{"compound": "bromoform (CHBr3)", "space_group": "P63", "method": "DFT (LDA)", "mean electron effective mass [electron masses]": 1.03}
{"compound": "CaF6NaY", "space_group": "P3", "method": "DFT (r2SCAN)", "mean electron effective mass [electron masses]": 0.61}
{"compound": "Sr2La2ZnW2O12", "space_group": "R-3", "method": "DFT (PBEsol)", "remark": "doubtful", "mean electron effective mass [electron masses]": 2.05}
{"compound": "C4H10F4GeS2", "space_group": "P21/c", "system": "at 6 GPa", "method": "HISS", "mean electron effective mass [electron masses]": 1.47}
{"compound": "CsCuSe2Zn", "space_group": "Cmme", "method": "r2SCAN+D4", "mean electron effective mass [electron masses]": 0.40}
{"compound": "C13H10N4O5", "space_group": "C2", "system": "+1.5% biaxial strain in the (010) plane", "method": "r2SCAN+D3(BJ)", "mean electron effective mass [electron masses]": 4.03}
{"compound": "CdI3", "space_group": "C2", "method": "rev-vdW-DF2", "mean electron effective mass [electron masses]": 0.74}
{"compound": "Mg2O6SbSc", "space_group": "R3", "method": "BEEF-vdW", "mean electron effective mass [electron masses]": 0.52}
{"compound": "Mg2HgZnSeTe3", "space_group": "Pmm2", "method": "TASK", "mean electron effective mass [electron masses]": 0.22}
{"compound": "GaAl4P2As3", "space_group": "I-4m2", "method": "SG4", "remark": "doubtful", "mean electron effective mass [electron masses]": 0.31}
{"compound": "ruthenium(VIII) oxide", "space_group": "C2/c", "system": "at 3 GPa", "method": "rev-vdW-DF2", "mean electron effective mass [electron masses]": 2.79}
{"compound": "Ge2H6O2S", "space_group": "Cmcm", "method": "HSE03", "mean electron effective mass [electron masses]": 0.78}
{"compound": "Se8TiZr3", "space_group": "P-43m", "method": "WC", "remark": "doubtful: the gap is so narrow that the bands may be inverted", "mean electron effective mass [electron masses]": 0.41}
{"compound": "C6H11NO2", "space_group": "P-1", "system": "+1.5% uniaxial strain along [010], other dimensions held", "method": "HSE06+D3(BJ)", "remark": "doubtful: a label or description may not fit the structure that was computed", "mean electron effective mass [electron masses]": 2.03}
{"compound": "silver thiogallate", "space_group": "R-3m", "method": "r2SCAN+rVV10", "mean electron effective mass [electron masses]": 0.32}
{"compound": "Ba2O5Y2", "space_group": "C2/m", "method": "SCAN", "mean electron effective mass [electron masses]": 0.71}